Computed values

SOGGA run on cubic Cs3NaS in Pm-3m, No. 221 finished: K_0 = 8 GPa
DFT-HSE06 run on trigonal Ta2TiSi3C6 in P3m1, No. 156 finished: K_0 = 212 GPa